Simulation summary

| Crystal | Space group | System | Theory | Remark | Result |
|---|---|---|---|---|---|
| monoclinic ZrO2 | P21/c | Os on Zr's site, charge -2, atom: Zr with 7 O at 2.03 to 2.45 Å and 1 Os at 2.79 Å, 2.8 Å from the defect | HSE06 ΔSCF on r2SCAN geometries | such values missed their lab check, which had only other elements | core-level Zr 3d binding-energy shift (relative to the perfect crystal) -1.09 eV |
| zircon (ZrSiO₄) | - | pair made of a substitutional N impurity at the O site and a substitutional N impurity at the O site (N_{O}–N_{O}), charge 0, atom: Zr with 2 N at 2.07 to 2.24 Å and 6 O at 2.10 to 2.41 Å, 2.1 Å from the defect | PBEsol ΔSCF on r2SCAN geometries | such values missed their lab check, which had only other elements | core-level Zr 3d binding-energy shift (relative to the perfect crystal) -1.01 eV |
| orthorhombic Hf₀.₅Zr₀.₅O₂ slab between the (111) surfaces of two TiN electrodes, with a further 5.6 O atoms per square nanometre | - | Zr atom (bonded to 7 O at 2.00 to 2.53 Å and 1 N at 2.39 Å; bonded to the added N; 2.8 Å into the orthorhombic Hf0.5Zr0.5O2 from the electrode's outer plane that the polarization points away from) at interstitial N (1.4 Å outside the electrode's outer plane that the polarization points away from) in a stack | LAK ΔSCF on r2SCAN geometries | atoms' shifts narrowly missed their lab check; one small model of the interface; the oxide has a head-to-head domain wall; includes a wider rearrangement of the stack; atoms move off their sites; without the defect, a final state screened by an electron from the metal, up to 1 eV under the poorly screened one; a final state screened by an electron from the metal, up to 1 eV under the poorly screened one | core-level Zr 3d binding-energy shift (relative to the same atom without the defect) -0.35 eV |
| orthorhombic Hf₀.₅Zr₀.₅O₂(100) slab supported on non-crystalline SiO₂ | - | Zr atom (bonded to 6 O at 2.07 to 2.28 Å; 2.2 Å from the defect's centre; 4.0 Å into the orthorhombic Hf0.5Zr0.5O2 from the interface) at an O vacancy (charge +1; spin moment 1 μB; 4.5 Å into the orthorhombic Hf0.5Zr0.5O2 from the interface) in a stack | HSE06 ΔSCF | atoms' shifts narrowly missed their lab check; one small model of the interface; the alloy is an ordered stand-in; the mean of any spin-split line; includes a move of the unpaired electrons, which photoemission may not show | core-level Zr 3d binding-energy shift (relative to the mean line inside the orthorhombic Hf0.5Zr0.5O2 without the defect) -0.71 eV |